Pd3Se4 (C2/m) by SCAN => density of states within about 0.4 eV of the Fermi level 0.476 states/eV per atom
Mo₇W₅ (P2/m) by mBEEF => density of states within about 0.4 eV of the Fermi level 0.552 states/eV per atom
Ba2IrPt3Ge4 (P-4m2) by r2SCAN meta-GGA => density of states within about 0.4 eV of the Fermi level 0.543 states/eV per atom
Au2GeSb (R-3m) by AM05 => density of states within about 0.4 eV of the Fermi level 0.451 states/eV per atom
CdAuCs₂O (P-1), neutral Cd monovacancy, 30-atom simulation cell by HSE06 hybrid DFT => density of states within about 0.4 eV of the Fermi level 0.095 states/eV per atom
Ba2Au3 (R-3m) by HSE06 hybrid DFT => density of states within about 0.4 eV of the Fermi level 0.437 states/eV per atom
Al₅Ga₂Ag (C2/m), neutral Ag-on-Al antisite (site 4 of 4), 32-atom simulation cell by r2SCAN+D4+SOC => density of states within about 0.4 eV of the Fermi level 0.329 states/eV per atom
Al₃Pd₂Co (P4/mmm), Fe-for-Co substitution, 1 out of 4 by r2SCAN meta-GGA (remark: doubtful) => density of states within about 0.4 eV of the Fermi level 0.345 states/eV per atom, spin polarisation near the Fermi level -2.18 %, net spin moment of the cell 0.997 μB, largest spin moment on one atom 1.309 μB
AuPt₅Mg₆ (P2/m), Sn-for-Mg substitution (next to 2 Au, 4 Mg and 6 Pt), 1 out of 12 by r2SCAN meta-GGA => density of states within about 0.4 eV of the Fermi level 0.261 states/eV per atom
InCuFe2Se4 (I-42m), Zn substituting for In, 1 in 4 by DFT (PBEsol) => density of states within about 0.4 eV of the Fermi level 0.674 states/eV per atom, net spin moment of the cell 0.002 μB, largest spin moment on one atom 2.870 μB
Cu₃Co₂Hf₃ (P31m), Ir-for-Co substitution, 1 out of 6 by r2SCAN meta-GGA => density of states within about 0.4 eV of the Fermi level 0.700 states/eV per atom
Mn (Fm-3m), Fe substituting for Mn, 1 in 27 by SOGGA => density of states within about 0.4 eV of the Fermi level 1.479 states/eV per atom
tantalum triselenide (P2₁/m) by rev-vdW-DF2 => density of states within about 0.4 eV of the Fermi level 0.189 states/eV per atom
TaZn2 (P63/mmc), Hg substituting for Zn (6-fold site), 1 in 24 by DFT (PBEsol) => density of states within about 0.4 eV of the Fermi level 0.612 states/eV per atom
Ti3C2Si (P63/mmc), Li substituting for Ti (6-fold site), 16.7% Li by r2SCAN meta-GGA => density of states within about 0.4 eV of the Fermi level 0.315 states/eV per atom
Ir₂LaMgGe₂ (P-3m1), Ba-for-La substitution, 1 out of 6 by DFT (PBEsol) => density of states within about 0.4 eV of the Fermi level 0.494 states/eV per atom
Ag₂CoRu (P-3m1), Mg-for-Ag substitution (next to 9 Ag and 3 Ru), 25% Mg doping by r2SCAN meta-GGA => density of states within about 0.4 eV of the Fermi level 0.678 states/eV per atom, spin polarisation near the Fermi level -39.64 %, net spin moment of the cell 6.253 μB, largest spin moment on one atom 1.997 μB
Al₂WTi₄C₃ (R3m), neutral Al-on-W antisite, 40-atom simulation cell by AM05 => density of states within about 0.4 eV of the Fermi level 0.367 states/eV per atom
Ga₂ZnAuSc₄ (R-3m), Li-for-Zn substitution, 1 out of 4 by r2SCAN meta-GGA => density of states within about 0.4 eV of the Fermi level 0.615 states/eV per atom
InRh₃Mg₃ (R-3m), neutral Rh-on-Mg antisite, 28-atom simulation cell by DFT (PBEsol) => density of states within about 0.4 eV of the Fermi level 0.472 states/eV per atom
HfZrN2 (P-6m2) by HISS => density of states within about 0.4 eV of the Fermi level 0.195 states/eV per atom
ZnAgYLa (P4mm), Zr-for-Y substitution, 1 out of 8 by r2SCAN meta-GGA => density of states within about 0.4 eV of the Fermi level 0.871 states/eV per atom
AlCrHfC (P-6m2) by rev-vdW-DF2 => density of states within about 0.4 eV of the Fermi level 0.598 states/eV per atom, spin polarisation near the Fermi level 23.63 %, largest spin moment on one atom 1.554 μB
CuCaO₂ (P4/mmm), Na-for-Cu substitution, 1 out of 8 by HSE06 hybrid DFT => density of states within about 0.4 eV of the Fermi level 0.099 states/eV per atom
SnGaRu₂Sc₄ (R-3m) by rev-vdW-DF2 => density of states within about 0.4 eV of the Fermi level 0.524 states/eV per atom
MoTaZr₂C₄ (P1), neutral H in an interstitial position, 32-atom simulation cell by r2SCAN+SOC => density of states within about 0.4 eV of the Fermi level 0.291 states/eV per atom
Sn₅Cu₁₀Te₁₃I₂ (Cm), middle dopant pair by HSE06 hybrid DFT (remark: doubtful: the average over energy may be far from the value at the Fermi level itself, and can even change the other way) => density of states within about 0.4 eV of the Fermi level 0.045 states/eV per atom
Ba2PtCu (R3m), Zr substituting for Ba (site 1 of 2), 1 in 14 by HSE06 hybrid DFT => density of states within about 0.4 eV of the Fermi level 0.601 states/eV per atom
Sr2Pt3NiAl4 (P-4m2), neutral Al-on-Sr antisite, 30-atom cell by DFT (PBEsol) => density of states within about 0.4 eV of the Fermi level 0.529 states/eV per atom
Rh₄RuV₃ (Amm2) by r2SCAN+rVV10 (remark: doubtful: the cells may be in different spin or electronic states, so their differences needn't come from the stated change) => density of states within about 0.4 eV of the Fermi level 0.963 states/eV per atom
Pt2S2SeTe (P2/m), neutral Se vacancy, 24-atom cell by rVV10 => density of states within about 0.4 eV of the Fermi level 0.394 states/eV per atom
Ni₁₂PtFeCo₄ (P-1) by HSE06 hybrid DFT => density of states within about 0.4 eV of the Fermi level 0.264 states/eV per atom, spin polarisation near the Fermi level -20.76 %, largest spin moment on one atom 3.341 μB